Computed values

Task: estimate the DFT-r2SCAN result for NaBO₂ (Pnma).
Answer: frequency of the highest optical mode at q = 0 neglecting LO–TO splitting 1606 1/cm, position of the strongest Raman peak above 50 cm⁻¹ 1532 1/cm, dS/dΩ of the strongest Raman line with ω > 50 cm⁻¹ 21.0 10⁻⁹ per cm and steradian, Raman efficiency summed over all non-longitudinal modes above 50 cm⁻¹ 65.2 10⁻⁹ per cm and steradian and Raman peak area ratio A_strongest/A_total for non-LO modes above 50 cm⁻¹ 32 %